Computed values

interstitial O2 in low-density a-InGaZnO4 (5.53 g/cm³), next to a void, where at charge 0 it settles as molecular O2 in the triplet state, both O atoms lacking bonds to metal cations; HISS (remark: a learned potential made the glass; not checked against measurements, and a related check on crystals missed; one site in one model); (2-/0) charge transition level below the CBM 0.91 eV
interstitial H in amorphous In-Ga-O with an In/Ga atomic ratio of 3/1, N = 180 atoms, sample 6; HISS (remark: a learned potential made the glass; not checked against measurements); position of the (+1/-1) defect level below the bottom of the conduction band (energetically most favourable site for each charge, hydride centres only at -1) -0.57 eV; defect level +1/-1 below E_C (positive = below the CBM), with each charge state at its minimum-energy site -0.40 eV
interstitial hydrogen in amorphous indium gallium zinc oxide (In:Ga:Zn = 1:3:2), sample average; r2SCAN (remark: a learned potential made the glass; not checked against measurements; the RPA puts such levels lower in energy; some of its traps are shallow in r2SCAN, and may ionise in a larger cell); defect level +1/-1 below E_C (positive = below the CBM), with each charge state at its minimum-energy site -0.58 eV
+2 charge state of a peroxide created by self-trapping of holes in a-In-Zn-O (In-to-Zn ratio of 1 to 1), on atoms within a few Å of an O site at the top of the valence band, originally bonded to Zn at 1.97 Å, Zn at 2.05 Å, In at 2.15 Å, In at 2.19 Å; HSE06 (relaxed in HSE06) (remark: a learned potential made the glass; not checked against measurements, and a related check on crystals missed; one site in one model; includes a lasting rearrangement of the glass); (0/2+) charge transition level below the CBM 1.04 eV; (0/2+) charge transition level above the VBM 1.13 eV
O vacancy in amorphous In–Ga–Zn–O with a cation ratio In:Ga:Zn of 5:1:3, mean value over the sites; HISS (remark: a learned potential made the glass; not checked against measurements; leaves out sites that trap nothing, so probably too deep for the whole film; some of its traps are shallow in r2SCAN, and may ionise in a larger cell); (0/2+) charge transition level below the CBM -0.06 eV; CTL (+2/0) depth from the CBM, including any downhill hop at each charge -0.32 eV; +2/0 transition level below the conduction band, with both charges kept at one site 0.10 eV
N on O's site in amorphous In-Ga oxide (In:Ga = 1:1), at an O site originally bonded to Ga at 1.82 Å, In at 2.03 Å, Ga at 2.11 Å; HISS (remark: a learned potential made the glass; not checked against measurements, and a related check on crystals missed; one site in one model; includes a lasting rearrangement of the glass); (-/+) charge transition level below the CBM 1.17 eV; (-/+) charge transition level above the VBM 2.55 eV
interstitial oxygen in amorphous indium gallium zinc oxide (In:Ga:Zn = 2:3:1), site forming a peroxide in charge state 0, one O bonded to Ga (1.97 Å) and two In (2.33 and 2.58 Å), the other to two In (2.29 and 2.43 Å); r2SCAN (remark: a learned potential made the glass; not checked against measurements, and a related check on crystals missed; the RPA puts such levels lower in energy; one site in one model); (2-/0) charge transition level below the CBM 1.07 eV
nitrogen incorporated in place of oxygen in an amorphous oxide of In, Ga and Zn in the atomic ratio 4:1:1, O site originally coordinated by Ga (2.07 Å) and three In (2.18, 2.19 and 2.20 Å); r2SCAN (remark: a learned potential made the glass; not checked against measurements, and a related check on crystals missed; the RPA puts such levels lower in energy; one site in one model); (-/+) charge transition level below the CBM 0.37 eV
interstitial hydrogen in amorphous indium gallium zinc oxide (In:Ga:Zn = 3:2:1), sample average; HSE06 (relaxed in HSE06) (remark: a learned potential made the glass; not checked against measurements; the RPA puts such levels lower in energy; some of its traps are shallow in r2SCAN, and may ionise in a larger cell); defect level +1/-1 below E_C (positive = below the CBM), with each charge state at its minimum-energy site -0.56 eV
O interstitial defect in amorphous Ga2O3, peroxo species when q = 0, r(O–Ga) = 1.92, 2.08 Å and, for the partner atom, r(O′–Ga) = 1.89, 2.10 Å; r2SCAN (remark: a learned potential made the glass; not checked against measurements, and a related check on crystals missed; a single hole may be bound too weakly; one site in one model); (-/0) charge transition level below the CBM 1.38 eV; (-/0) charge transition level above the VBM 1.11 eV
Cl-for-O substitution in amorphous Ga-Zn oxide with 1 Ga to every 1 Zn, O site, originally CN = 4 with r(Ga–O) = 1.92, 1.96 Å and r(Zn–O) = 2.00, 2.21 Å; HSE06 (relaxed in HSE06) (remark: a learned potential made the glass; not checked against measurements; one site in one model; the ion has left its site, so it's more like an interstitial near a neutral vacancy; includes a lasting rearrangement of the glass); (-/+) charge transition level below the CBM -0.19 eV
nitrogen incorporated in place of oxygen in an amorphous oxide of In, Ga and Zn in the atomic ratio 10:1:1, O site, first-shell In at 2.09, 2.15, 2.26 and 2.42 Å in the undefected cell; HSE06 (relaxed in HSE06) (remark: a learned potential made the glass; not checked against measurements, and a related check on crystals missed; one site in one model); (-/0) charge transition level below the CBM 0.69 eV; (-/0) charge transition level above the VBM 1.40 eV